Calculated properties

| compound | symmetry | system | functional | computed band gap [eV] | experiment |
|---|---|---|---|---|---|
| InGa4AlN6 | P3 | - | mBJ | 2.90 | - |
| cubic SrZrO$_{3}$ | - | - | HSE | 4.84 | - |
| AgCuIn$_{2}$S$_{4}$ | I$\bar{4}$ | (100)-oriented surface, 11.2 Å film | HSE | 1.83 | - |
| FeB-type HfSi | - | (100)-oriented surface, 3.5 Å film | PW91 | 0.00 | - |
| VWCN | R3m | (11$\bar{2}$0)-oriented surface, 7.6 Å film | r²SCAN | 0.00 | - |
| BaSrTi2O6 | Imm2 | - | r2SCANh | 3.21 | Ba0.5Sr0.5TiO3 (alloy, Pm-3m): optical gap = 3.05 eV (film, spin-coated at 5500 rpm on Si, annealed at 850 C, Tauc plot from reflectance) |
| CdZnAsI | R3m | (11-20) surface, 4.4 Å film | GGA-PBEsol | 2.35 | - |
| ordered Cs$_{0.5}$K$_{0.5}$TlO | P$\bar{1}$ | - | vdW-DF2 | 1.26 | - |
| wurtzite ZnO | P6$_{3}$mc | (10$\bar{1}$0)-oriented surface, 11.2 Å film | GGA-PBEsol | 0.86 | bulk ZnO (adamantine, P63mc): band gap = 3.3 eV (300 K) |
| ordered Sn$_{0.5}$Ge$_{0.25}$Si$_{0.25}$ | P3m1 | - | r2SCAN+rVV10 | 0.00 | - |
| ordered Mg$_{0.5}$Cd$_{0.5}$Te | P3m1 | (11$\bar{2}$0)-oriented surface, 9.3 Å film | HSE06@PBE | 2.67 | - |
| Ni$_{3}$AuIn$_{2}$ | I4mm | (100)-oriented surface, 3.9 Å film | r²SCAN | 0.00 | - |